With HSE06, we obtain for TlAuCl4 in I41/a a theoretical band gap of 2.31 eV. Calculations on LiTeO3 in R3 with r2SCAN yield a net moment of 0.00 μB/atom. With PBEsol, we obtain for Pd3ZnIn2 in P-3m1 a density of 10.59 g/cm³ and a states at Fermi level of 0.35 per eV per atom. With r2SCAN, we obtain for BaSnN2 in P63/mmc a density of 7.53 g/cm³, an energy above competing phases of 265 meV/atom and a cohesive energy of 3.97 eV/atom. With r2SCAN, we obtain for Pd3Ga in I4/mcm an energy of formation of -0.49 eV/atom. Calculations on Sr2NF in R-3m with r²SCAN+rVV10 yield a net moment of 0.00 μB/atom. Calculations on YAlGe in Cmcm with PBEsol yield a phonon-limited resistivity at 300 K along the best direction of 14.83 μΩ cm, a ratio of the highest to the lowest resistivity by direction of 1.86, a phonon-limited resistivity at 77 K by Ziman's formula of 2.57 μΩ cm, a rise of the phonon-limited resistivity with temperature at 300 K of 0.37 % per K, a Drude lifetime of the electrons at 300 K of 15.9 fs and a plasma energy in PBEsol of 4.05 eV. Calculations on Pd2Cd2In in P4/mbm with PBEsol, quasi-harmonic to first order yield a mean linear thermal expansion at 300 K by PBEsol of 12.3 10⁻⁶/K, a mean linear thermal expansion from 300 to 1000 K by PBEsol of 12.6 10⁻⁶/K and a mean Grüneisen parameter at 300 K by PBEsol of 1.76. With r²SCAN, of the electrons alone, at long wavelengths, we obtain for AsPO4 in Cm a refractive index of 1.824 and a birefringence of 0.288. With r2SCAN, we obtain for BaTeO3 in C2/c a net moment of 0.00 μB/atom. Calculations on RbSb2F7 in P21/m with r2SCAN (remark: without LO-TO splitting) yield a top optical phonon of 548 cm-1. With r2SCAN, we obtain for ThTcBN in P4/nmm a volume of 13.9 Å³/atom.